First-principles data

## GB diffusion of Ge in the Σ5 (310)[001] symmetric tilt GB of fcc Au
PBEsol results
remark: the same calculation in r2SCAN missed its lab check
segregation energy from its most stable site in bulk Au (negative if bound): -0.55 eV